DFT results

compound, symmetry, method, unit-cell parameter a [Å], c-axis lattice parameter [Å], density [g/cm³], average nearest-neighbor distance [Å]
SrPdZnGa, R3m, r2SCAN, 4.386, 16.41, 5.997, 2.712